When RbK3Th2Te6 in C2/m is calculated with r2SCAN+rVV10, the nearest neighbours (Th–Te) is 2.97 Å, the nearest neighbours (K–Te) is 3.36 Å and the nearest neighbours (Rb–Te) is 3.51 Å. When Tl2UF6 in Immm is calculated with r2SCAN+U, the sizes of spin moments (with spin-orbit coupling, U) is 1.60 μB and the net spin moment (with spin-orbit coupling) is 1.91 μB per formula unit.